Calculated properties

DFT (r2SCAN) gives FeGaAl2 [P4_2/mnm, no. 136] a theoretical band gap of 0.7 eV. DFT (r2SCAN) gives PrZn3MnN4 [C2/m, no. 12] (remark: 4f levels left out) a theoretical band gap of 0.3 eV. hybrid DFT (HSE06) predicts that NiAs-type vanadium monotelluride has a theoretical band gap of 1.4 eV. hybrid DFT (HSE06) gives SnGeS2 [P21] a theoretical band gap of 2.1 eV. DFT (r2SCAN) gives Zr6SnSi2 [P4/ncc, no. 130] a theoretical band gap of 0.0 eV. DD-r2SCANH with spin-orbit coupling gives vanadyl arsenate (VO(AsO4)) [Pnma, no. 62] a theoretical band gap of 4.5 eV. r2SCAN+U predicts that CaNiScO4 [P21/c] has a theoretical band gap of 0.1 eV. r2SCAN+U gives MnVO3 [P-1, no. 2] a theoretical band gap of 1.4 eV. DFT (r2SCAN) gives AlB [R-3m, no. 166] a theoretical band gap of 0.0 eV. DFT (r2SCAN) predicts that Sc2CrFe3 [P63/mmc] has a theoretical band gap of 0.0 eV. hybrid DFT (HSE06) predicts that BaMn2Te2S [Pmmn, no. 59] has a theoretical band gap of 3.0 eV. hybrid DFT (HSE06) predicts that MgSnP2 [I-42d] has a theoretical band gap of 2.1 eV. hybrid DFT (HSE06) gives silicon monotelluride (SiTe) [Cmc2_1, no. 36] a theoretical band gap of 1.0 eV. In the lab, SiTe (amorphous) shows an optical gap of 1.24 eV (mobility edge to mobility edge transition, pump-probe reflectivity). hybrid DFT (HSE06) gives defect chalcopyrite zinc gallium sulfide a theoretical band gap of 3.5 eV. r2SCAN+rVV10 predicts that Zn3HfS5 [Pnma, no. 62] (spin polarisation off) has a theoretical band gap of 1.5 eV. r2SCAN+rVV10 gives Nb3Rh2As2 [P2_1/m, no. 11] a theoretical band gap of 0.0 eV.